Computed values

Task: estimate the r²SCAN result for B on Si's site next to Sc on Si's site in 4H-SiC in P63mc (4H polytype, charge 0, on the Si site with 4 C at 1.88 to 1.89 Å) (remark: such values missed their lab check).
Answer: initial-state ΔBE(Si 2p) vs. defect-free crystal (single atom at r = 4.0 Å from defect center) -0.09 eV, initial-state ΔBE(Si 2p) vs. defect-free crystal (single atom at r = 4.4 Å from defect center) 0.89 eV and initial-state ΔBE(C 1s) vs. defect-free crystal (single atom at r = 6.1 Å from defect center) 0.44 eV